Computed values

Formula & Symmetry & Case & Functional & Result \\
\hline
wurtzite AlN & P6$_{3}$mc & ruthenium on the aluminum site (Ru$_{\mathrm{Al}}$), charge +2, spin 1/2, about Cs symmetry, nucleus: Al with 4 N at 1.86 to 1.96 Å, 3.05 Å from the atom with the most spin, mean of 2 alike & DD-PBE0 on HSE06 geometries & ²⁷Al quadrupolar coupling constant 9.32 MHz; N↑ − N↓ in the atom's Voronoi cell 0.003 electrons \\
alpha-Al2O3 & R-3c & C on Al's site next to Si on Al's site, charge +1, spin 1/2, about C3 symmetry, nucleus: Al with 6 O at 1.80 to 2.14 Å, 3.12 Å from the atom with the most spin, mean of 3 alike & HSE06 & ²⁷Al quadrupolar coupling constant 6.59 MHz; quadrupole asymmetry parameter 0.28; N↑ − N↓ in the atom's Voronoi cell 0.007 electrons; local s-channel spin population (PAW-sphere projection) 0.002 electrons; atomic p spin population ρ$_{p}$ (PAW sphere) 0.002 electrons; integrated d spin density inside the atomic PAW sphere 0.001 electrons \\